Simulation summary

| Formula | Case | Functional | Remark | Result |
|---|---|---|---|---|
| Mo at the symmetric Σ9 (114)[1-10] tilt GB in Ir (fcc) | segregant areal density 0.8 nm^-2 | RPBE | the same calculation in r2SCAN missed its lab check; a lower structure may exist | minimum segregation energy over all sites, relative to the most stable bulk Ir site (negative if bound) -0.33 eV |
| Mg migration along the Ti-terminated Ir(111)/TiN(111) coincidence interface | 16:13 lattice match, 13.9° rotation, strains of 0.8% and 0.8% in TiN | r2SCAN | this method missed its lab check; an idealized interface; metastable, as the host can rebuild around the defect | segregation energy relative to the most stable site in bulk Ir (negative = favourable) -0.14 eV |
| Ti diffusion along the coincidence interface between Ir (111) and the O-terminated (0001) face of α-quartz SiO2 | 13:4 lattice match, 13.9° rotation, strains of -0.4% and -0.4% in SiO2 | RPBE | the same calculation in r2SCAN missed its lab check; an idealized interface | segregation energy relative to the most stable site in bulk Ir (negative = favourable) -2.36 eV |